First-principles data

Calculations on the reaction Si-O + H2 → Si-H + H-O of one molecule with one Si-O bond in Si2N2O in the amorphous state (for one representative 1.6 Å Si–O bond, attacked Si coordinated by 3 O and 1 N, leaving O by 2 Si, Si–O–Si angle 145°) with PBE0-D3(BJ) on r2SCAN+rVV10 geometries (remark: a learned potential made the glass; the attacked bond doesn't fully break) yield a theoretical zone-centre energy gap of the cell at the reaction's saddle point of 5.01 eV and a theoretical cell bandgap at the Γ point after the reaction of 4.98 eV.